Simulation summary

| Formula | Space group | Case | Functional | Result |
|---|---|---|---|---|
| RuIr3 intermetallic | P6_3/mmc, no. 194 | - | PBEsol | a-axis length 5.429 Å; cell length c 4.353 Å |
| LuCd intermetallic | - | (110)-oriented film, about 13 Å thick, with indium in place of the outermost cadmium | r2SCAN | work function φ 3.99 eV |